Calculated properties

At the r2SCAN meta-GGA level, Ac<sub>2</sub>ThN<sub>2</sub> in P-3m1 shows an average volume per atom of 24.7 Å3/atom. At the PBE-D4 level, beryllium zeolitic imidazolate framework with fluorine in the 2-position and nitrogen in the 4,5-positions shows a static permittivity of 1.91, a theoretical density of 0.963 g/cm3 and a diameter of the largest included sphere (D<sub>i</sub>) of 10.5 angstrom.